At the r²SCAN level, monoclinic Ti3CS3 (P21/m) shows a NN Ti–C separation of 2.12 angstrom and a NN Ti–S separation of 2.36 angstrom.
At the r²SCAN level, cubic Mn2WGa (Fm-3m) shows a NN Mn–Ga separation of 2.64 angstrom and a NN Mn–W separation of 2.64 angstrom.
According to r2SCAN+U, Ba2CoRuO6 (Cm) has a NN Co–O separation of 1.82 angstrom, a NN Ru–O separation of 1.89 angstrom and a NN Ba–O separation of 2.78 angstrom.
According to r²SCAN, ZrRuZn4 (F-43m) has a nearest-neighbour spacing d(Zn–Zn) of 2.47 angstrom, a NN Ru–Zn separation of 2.91 angstrom and a NN Zr–Zn separation of 2.91 angstrom.
At the r²SCAN level, orthorhombic Ti3Zn2Al2 (Cmmm) shows a nearest-neighbour spacing d(Zn–Zn) of 2.44 angstrom, a NN Zn–Al separation of 2.57 angstrom, a NN Ti–Zn separation of 2.78 angstrom and a nearest-neighbour spacing d(Ti–Ti) of 2.79 angstrom.
According to r²SCAN, orthorhombic CsLiMo3O10 (Pnma) has a NN Mo–O separation of 1.70 angstrom, a NN Li–O separation of 1.92 angstrom and a NN Cs–O separation of 3.05 angstrom.
According to r²SCAN, orthorhombic CaB4S7 (Pmn21) has a NN B–S separation of 1.90 angstrom and a NN Ca–S separation of 2.94 angstrom.
According to r²SCAN, hexagonal Sc(BF4)3 (P63/m) has a NN B–F separation of 1.32 angstrom and a NN Sc–F separation of 2.11 angstrom.
According to r2SCAN+U, monoclinic KInPu2Cl8 (P2/m) has a NN Pu–Cl separation of 2.67 angstrom, a NN K–Cl separation of 3.06 angstrom and a NN In–Cl separation of 3.08 angstrom.
According to r2SCAN+rVV10, triclinic MnC10O2N8H8 (P-1) has a NN C–H separation of 1.08 angstrom, a NN C–N separation of 1.17 angstrom, a NN O–N separation of 1.30 angstrom and a NN Mn–O separation of 2.15 angstrom.
According to r²SCAN, orthorhombic Sr2GaGe (Amm2) has a NN Ga–Ge separation of 2.64 angstrom, a NN Sr–Ge separation of 3.30 angstrom and a NN Sr–Ga separation of 3.31 angstrom.
At the r²SCAN level, La2Pd4Zn3Sn (P-4m2) shows a NN Pd–Zn separation of 2.48 angstrom, a NN Pd–Sn separation of 2.63 angstrom and a NN La–Pd separation of 3.28 angstrom.
At the r²SCAN level, monoclinic ScNb5C3 (C2/m) shows a NN Nb–C separation of 2.16 angstrom and a NN Sc–C separation of 2.21 angstrom.
According to r²SCAN, monoclinic CrAlSi (Cm) has a NN Cr–Si separation of 2.47 angstrom and a NN Cr–Al separation of 2.58 angstrom.
At the r2SCAN+U level, monoclinic In2UBr4Cl2 (C2/m) shows a NN U–Cl separation of 2.59 angstrom, a NN U–Br separation of 2.81 angstrom and a NN In–Br separation of 3.16 angstrom.
At the r2SCAN+rVV10 level, rhombohedral Rb3Tl3PbCl8 (R-3m) shows a NN Pb–Cl separation of 2.90 angstrom, a NN Tl–Cl separation of 3.20 angstrom and a NN Rb–Cl separation of 3.24 angstrom.
At the r²SCAN level, orthorhombic Sr2Rh3Ge5 (Ibam) shows a NN Rh–Ge separation of 2.49 angstrom and a NN Sr–Ge separation of 3.12 angstrom.
According to r²SCAN, rhombohedral Rh2Zn5 (R-3m) has a NN Rh–Zn separation of 2.49 angstrom and a nearest-neighbour spacing d(Zn–Zn) of 2.60 angstrom.
According to r²SCAN, tetragonal Ti2PtCu (I4/mmm) has a NN Ti–Cu separation of 2.75 angstrom and a NN Ti–Pt separation of 2.75 angstrom.
At the r2SCAN+rVV10 level, orthorhombic Ba2BiSb2 (Immm) shows a nearest-neighbour spacing d(Sb–Sb) of 3.08 angstrom, a NN Bi–Sb separation of 3.30 angstrom and a NN Ba–Sb separation of 3.60 angstrom.
At the r2SCAN+rVV10 level, triclinic SeF (P1) shows a NN Se–F separation of 1.72 angstrom and a nearest-neighbour spacing d(Se–Se) of 2.30 angstrom.
At the r2SCAN+rVV10 level, monoclinic NaTl2NpBr8 (P2/m) shows a NN Np–Br separation of 2.75 angstrom, a NN Na–Br separation of 2.89 angstrom and a NN Tl–Br separation of 2.94 angstrom.
At the r²SCAN level, orthorhombic Nb2C (Pnnm) shows a NN Nb–C separation of 2.17 angstrom.
At the r2SCAN+rVV10 level, monoclinic LiHgSnI3 (P21/m) shows a NN Li–I separation of 2.82 angstrom, a NN Sn–I separation of 3.12 angstrom and a NN Li–Hg separation of 3.27 angstrom.
According to r²SCAN, hexagonal RhAl3 (P63/mmc) has a NN Rh–Al separation of 2.46 angstrom.
According to r2SCAN+U, Ca2CoTe4O10Cl2 (P-1) has a NN Te–O separation of 1.84 angstrom, a NN Co–O separation of 2.02 angstrom, a NN Ca–O separation of 2.28 angstrom and a NN Co–Cl separation of 2.54 angstrom.
According to r2SCAN+rVV10, monoclinic Ag2Cu2Cl7 (C2/m) has a NN Cu–Cl separation of 2.27 angstrom and a NN Ag–Cl separation of 2.49 angstrom.
According to r²SCAN, Mg2Cu2Ge (C2/c) has a NN Cu–Ge separation of 2.47 angstrom and a NN Mg–Cu separation of 2.71 angstrom.
According to r²SCAN, hexagonal NdCuAl (P-62m) has a NN Cu–Al separation of 2.61 angstrom and a NN Nd–Cu separation of 2.97 angstrom.
At the r2SCAN+U level, trigonal TlMnMoO6 (P312) shows a NN Mn–O separation of 1.90 angstrom, a NN Mo–O separation of 1.92 angstrom and a NN Tl–O separation of 2.40 angstrom.
At the r²SCAN level, orthorhombic YTiFe11C (Imm2) shows a NN Fe–C separation of 1.90 angstrom, a NN Ti–Fe separation of 2.39 angstrom, a nearest-neighbour spacing d(Fe–Fe) of 2.43 angstrom and a NN Y–C separation of 2.44 angstrom.
At the r²SCAN level, tetragonal Mg2PtAu4 (I4/mmm) shows a nearest-neighbour spacing d(Au–Au) of 2.79 angstrom and a NN Mg–Pt separation of 2.79 angstrom.